[r2SCAN on HSE06 geometries] monoclinic zirconia (No. 14), complex of an yttrium substitutional on zirconium and a fluorine substitutional on oxygen, charge -1, spin 1/2, on the O site with 3 Zr at a mean 2.09 Å, about C1 symmetry, nucleus: Zr with 7 O at 2.05 to 2.29 Å, 5.71 Å from the atom with the most spin (remark: hardly checked against measurements for such a metal; much of the isotropic part may be the PAW potential's error; the isotropic part is numerically unsure by about 3 MHz; the orbital term is left out, and may be large; the isotropic part lacks core polarization; in a test radical the isotropic part was over 25% off the all-electron value): isotropic ⁹¹Zr hyperfine coupling a = -5.38 MHz
[r2SCAN on HSE06 geometries] HfZrO4 (Pc), La on Zr's site next to W on Hf's site, polar orthorhombic phase, Hf and Zr in alternate (001) planes, charge -2, spin 3/2, about C1 symmetry, nucleus: Zr with 7 O at 2.05 to 2.25 Å, 3.38 Å from the atom with the most spin (remark: hardly checked against measurements for such a metal; the isotropic part is numerically unsure by about 3 MHz; the isotropic part lacks core polarization; in a test radical the isotropic part was over 25% off the all-electron value): isotropic ⁹¹Zr hyperfine coupling a = -4.69 MHz